Calculated properties

MgTaN2 (space group R-3m) by r2SCAN => average volume per atom 10 Å³ per atom
LaYCu2S4 (space group P-3m1) by BLYP => average volume per atom 29 Å³ per atom
TiNbAl2 (space group P4/mmm) by OFR2 => average volume per atom 16 Å³ per atom
Ti4TaCu3 (space group P4/mmm) by r2SCAN => average volume per atom 15 Å³ per atom